Task: estimate the GGA-PBEsol result for Br substituting for O in rutile TiO2 (P42/mnm) (3.12% Br) (remark: doubtful: the moment doesn't fit the electron count, so bands are partly filled on this k-mesh).
Answer: total spin moment per cell 0.786 μB and maximum atom-resolved spin moment 0.088 μB